Simulation summary

| formula | system | method | result |
|---|---|---|---|
| polar orthorhombic (Pca21) ZrO2 with Sr on 6.25% of the cation sites and compensating vacancies on 3.12% of the O sites | (111) film at -2% biaxial strain, one quasi-random Zr30Sr2O62 cell | r2SCAN+rVV10 | ⟨Z*⟩ of Sr 2.64 e; ⟨Z*⟩ of Zr 5.32 e; ⟨Z*⟩ of O -2.66 e |
| strontium-doped HfO2, monoclinic P21/c polymorph, 3.12% cation-site substitution, 1.56% of O sites vacant as compensation | clamped to the polar phase's (001) plane at -1% biaxial strain, in its own lowest orientation, one quasi-random Hf31SrO63 cell | r2SCAN+rVV10 | ⟨Z*⟩ of Sr 2.69 e; ⟨Z*⟩ of Hf 5.11 e; ⟨Z*⟩ of O -2.56 e |
| strontium-doped Hf0.5Zr0.5O2, monoclinic P21/c polymorph, 3.12% cation-site substitution, 1.56% of O sites vacant as compensation | clamped to the polar phase's (111) plane at +3% biaxial strain, in its own lowest orientation, one quasi-random Zr16Hf15SrO63 cell | r2SCAN+rVV10 | ⟨Z*⟩ of Sr 2.67 e; ⟨Z*⟩ of Hf 5.17 e; ⟨Z*⟩ of Zr 5.24 e; ⟨Z*⟩ of O -2.60 e |
| polar orthorhombic (Pca21) ZrO2 with Sr on 3.12% of the cation sites and compensating vacancies on 1.56% of the O sites | (111) film at +1% biaxial strain, one quasi-random Zr31SrO63 cell | r2SCAN+rVV10 | ⟨Z*⟩ of Sr 2.64 e; ⟨Z*⟩ of Zr 5.34 e; ⟨Z*⟩ of O -2.67 e |